compound; case; theory; remark; solution energy relative to rock-salt SrO and monoclinic HfO2 [eV per Sr]
a free-standing (101) film of 6 cation layers cut from tetragonal (P42/nmc) Hf0.5Zr0.5O2; indexed on a 3.6 × 3.6 × 5.2 Å cell, Hf and Zr in alternate planes, with 2 H2O taken up on each face, doped with 1 Sr for Hf and 1 O vacancy per 45 Å² cell, dopants in the middle layers; LDA on r²SCAN+rVV10 geometries; not checked against measurements; -0.110